DFT results

| crystal | space group | theory | result |
|---|---|---|---|
| Zr2TaC2 | C2/c | r2SCAN | width of the photon-energy interval showing hyperbolic behaviour 0.00 eV; CIELAB chroma 4; CIE 1976 lightness (L*) 73; a* 2; CIELAB b* 3.8; minimum plasma frequency over polarization directions 3.01 eV |
| Hf8ON2 | #12 | r2SCAN | width of the photon-energy interval showing hyperbolic behaviour 0.00 eV; CIELAB chroma 2; CIE 1976 lightness (L*) 74; a* 0.00; CIELAB b* 2; minimum plasma frequency over polarization directions 2.44 eV |
| D8m Mo5Si3 | - | r2SCAN | width of the photon-energy interval showing hyperbolic behaviour 0.00 eV; CIELAB chroma 4; CIE 1976 lightness (L*) 78; a* 2; CIELAB b* -3; minimum plasma frequency over polarization directions 3.27 eV |
| Hf2CN | #166 | r2SCAN | width of the photon-energy interval showing hyperbolic behaviour 0.00 eV; CIELAB chroma 33; CIE 1976 lightness (L*) 64; a* 19; CIELAB b* 27; minimum plasma frequency over polarization directions 6.67 eV |
| TiV2Mn | #71 | r2SCAN | width of the photon-energy interval showing hyperbolic behaviour 0.00 eV; CIELAB chroma 1; CIE 1976 lightness (L*) 81.4; a* 0.00; CIELAB b* -1; minimum plasma frequency over polarization directions 4.21 eV |
| CrAl7 | #225 | r2SCAN | width of the photon-energy interval showing hyperbolic behaviour 0.00 eV; CIELAB chroma 4; CIE 1976 lightness (L*) 90; a* -2; CIELAB b* 4; minimum plasma frequency over polarization directions 6.70 eV |
| TaW2 | #194 | r2SCAN | width of the photon-energy interval showing hyperbolic behaviour 0.00 eV; CIELAB chroma 3; CIE 1976 lightness (L*) 79; a* 0.00; CIELAB b* -3; minimum plasma frequency over polarization directions 3.42 eV |
| CaLa2Bi2 | #127 | r2SCAN | width of the photon-energy interval showing hyperbolic behaviour 0.00 eV; CIELAB chroma 1; CIE 1976 lightness (L*) 69; a* 0.00; CIELAB b* -1; α_sol (flat surface) 59 % |
| Ta3WTe2S6 | Imm2 | r2SCAN | width of the photon-energy interval showing hyperbolic behaviour 0.42 eV; CIELAB chroma 3; CIE 1976 lightness (L*) 64; a* -2; CIELAB b* -2; minimum plasma frequency over polarization directions 0.52 eV |
| Ni3Bi2Se2 | #12 | r2SCAN+rVV10 | width of the photon-energy interval showing hyperbolic behaviour 0.00 eV; CIELAB chroma 1; CIE 1976 lightness (L*) 77; a* 1; CIELAB b* 1; minimum plasma frequency over polarization directions 3.17 eV |
| ScHfTi2Sb2 | I4mm | r2SCAN | width of the photon-energy interval showing hyperbolic behaviour 0.00 eV; CIELAB chroma 7; CIE 1976 lightness (L*) 74.7; a* 1; CIELAB b* 7; minimum plasma frequency over polarization directions 1.55 eV |
| ScRe2 | P63/mmc | r2SCAN | width of the photon-energy interval showing hyperbolic behaviour 0.00 eV; CIE 1976 lightness (L*) 83.2; minimum plasma frequency over polarization directions 4.00 eV; principal plasma energy ratio ħω_p,mid/ħω_p,max 0.84; daylight transmittance at a film thickness of 200 nm 0.00 %; −Re(ε)/Im(ε) at a wavelength of 555 nm 0.25 |